First-principles data

* Si(100)-(2×1) surface with every surface dimer terminated by one Cl per atom, etch step (*Ge)SiCl3 + Cl(g) → *Ge• + SiCl4(g) (Cl• breaking the last Si-Ge back bond, from the Si side; once the site has reacted with 2 Cl2; Ge in place of three of the site's Si neighbours), periodic surface cell, 1.18 nm² in area: transition-state theory on HSE06-D3(BJ)//r²SCAN+rVV10 with a ωB97M-V cluster correction (remark: r2SCAN+rVV10 missed its lab check on barriers; a lower path may exist; includes the strain of a crowded layer; semilocal DFT tends to lower or remove radicals' barriers) log10 of the rate constant of crossing the barrier in s⁻¹ (from the adsorbed state, 25 °C) -0.5, log10 of the rate constant of crossing the barrier in s⁻¹ (from the adsorbed state, 250 °C) 5.2
* a-SiO2 with 4.1 OH/nm², reaction O-H* + SiMe3(NEt2) → O-SiMe2(NEt2)* + CH4 (first ligand exchange), slab model with a 1.45 nm² lateral cell: transition-state theory on ωB97M-V//r²SCAN+rVV10 with a CCSD(T) cluster correction (remark: r2SCAN+rVV10 missed its lab check on barriers; one patch of a glass that a learned potential made) log10 of the rate constant of crossing the barrier in s⁻¹ (from the adsorbed state, 100 °C) -9.5, log10 of the rate constant of crossing the barrier in s⁻¹ (from the adsorbed state, 200 °C) -4.8, log10 of the rate constant of crossing the barrier in s⁻¹ (from the adsorbed state, 300 °C) -1.7, log10 of the rate constant of crossing the barrier in s⁻¹ (from the adsorbed state, 400 °C) 0.4
* H-terminated Si(001)-(2×1) with one monolayer of Ge on top, bare only at the reaction site, reaction SiHCl* → Si* + HCl(g) (elimination from an adsorbed fragment; the group's Cl leaves with one of its own H atoms) bridging the two atoms of one dimer (Ge and Ge), slab model with a 2.36 nm² lateral cell: transition-state theory on RPBE//r²SCAN+rVV10 (remark: not checked against measurements) log10 of the rate constant of crossing the barrier in s⁻¹ (400 °C) -3.4, log10 of the rate constant of crossing the barrier in s⁻¹ (600 °C) 0.5, log10 of the rate constant of crossing the barrier in s⁻¹ (800 °C) 3.0, log10 of the rate constant of crossing the barrier in s⁻¹ (1000 °C) 4.8
* clean InP(110) surface, reaction Be (adatom) + In (top layer) → Be (top layer) + In (adatom) (an adatom's exchange into the top layer), slab model with a 1.47 nm² lateral cell: transition-state theory on r²SCAN+rVV10 (remark: not checked against measurements) log10 of the rate constant of crossing the barrier in s⁻¹ (400 °C) 9.8, log10 of the rate constant of crossing the barrier in s⁻¹ (550 °C) 10.3, log10 of the rate constant of crossing the barrier in s⁻¹ (700 °C) 10.7